First-principles data

B3LYP-D4/C-PCM with 12 explicit outer waters gives the [Mn(NH$_{3}$)$_{2}$(OH)(H$_{2}$O)$_{3}$]⁺ cation in water (octahedral, sextet) a ⟨r(Mn–NH₃)⟩ of 2.259 Å, a Mn–O(H) bond length (avg.) of 2.137 Å, a mean Mn–O(water) bond distance of 2.305 Å, a n$_{HB}$ donated to outer-shell waters of 7 and a H-bond count with outer waters (solute as acceptor) of 4.